compound  case  method  remark  Zn 2p binding energy relative to the average for zinc in the defect-free film [eV]
InGaZnO<sub>4</sub> (amorphous, quench rate = 270 K/ps)  Zn atom (with a share of the trapped electrons; neighbours O at 1.89 and 1.94 Å; nearest metal Ga at 2.54 Å; 1.62 Å from the defect) at an O vacancy (charge 0; the missing O was bonded to 2 Ga and 1 Zn; nearest metals Zn at 1.6 Å, Ga at 1.8 Å, Ga at 1.8 Å, Zn at 3.2 Å and In at 3.4 Å)  LAK ΔSCF on r²SCAN geometries  not checked against measurements; a learned potential made the glass  0.93